{"compound": "Y6NiI10", "space_group": "P-1", "system": "Ti substituting for Y (site 1 of 3), 1 in 12", "method": "r²SCAN", "substitutional energy [eV]": 1.86}
{"compound": "rock-salt cadmium(II) sulfide", "system": "palladium replacing cadmium (Pd_Cd), 1 of 27 replaced", "method": "r²SCAN", "substitutional energy [eV]": 1.32}
{"compound": "In4Al3P2As5", "space_group": "P1", "system": "tin replacing arsenic (Sn_As) (site 2 of 5), 1 of 10 replaced", "method": "r2SCAN+D3(BJ)-ATM", "remark": "doubtful", "substitutional energy [eV]": 1.91}
{"compound": "Ni5GeSi", "space_group": "P4/mmm", "system": "Ga substituting for Ge, 1 in 4", "method": "r²SCAN", "substitutional energy [eV]": -0.06}
{"compound": "PtSi4P4", "space_group": "P1", "system": "boron replacing silicon (B_Si) (site 4 of 4), 1 of 16 replaced", "method": "HSE", "substitutional energy [eV]": 0.77}
{"compound": "In3AlP2Sb2", "space_group": "Pm", "system": "cadmium replacing indium (Cd_In) (site 3 of 3), 1 of 12 replaced", "method": "HSE", "remark": "doubtful: it includes the strain energy of another functional's geometry", "substitutional energy [eV]": 0.56}
{"compound": "LiIrGa2", "space_group": "Fm-3m", "system": "silicon replacing gallium (Si_Ga), 1 of 16 replaced", "method": "vdW-DF-C09", "remark": "doubtful: it includes the strain energy of another functional's geometry", "substitutional energy [eV]": -0.10}
{"compound": "CoAu2In2", "space_group": "P3m1", "system": "copper replacing gold (Cu_Au) (11-fold site), 1 of 12 replaced", "method": "GGA-PBEsol", "substitutional energy [eV]": 0.30}
{"compound": "Hf2Se3Te", "space_group": "Pm", "system": "chlorine replacing selenium (Cl_Se) (site 2 of 3), 1 of 12 replaced", "method": "r²SCAN", "remark": "doubtful: it includes the strain energy of another functional's geometry", "substitutional energy [eV]": -0.33}
{"compound": "SnGe3", "space_group": "Cm", "system": "bismuth replacing germanium (Bi_Ge) (site 10 of 12), 1 of 36 replaced", "method": "OFR2", "remark": "doubtful: it includes the strain energy of another functional's geometry", "substitutional energy [eV]": 0.83}
{"compound": "altaite (lead(II) telluride)", "system": "gadolinium replacing lead (Gd_Pb), 1 of 16 replaced", "method": "GGA-PBEsol", "remark": "doubtful", "substitutional energy [eV]": -2.18}
{"compound": "La3Cu2Al3", "space_group": "P2_1/m", "system": "zinc replacing copper (Zn_Cu), 1 of 8 replaced", "method": "HSE", "substitutional energy [eV]": -0.31}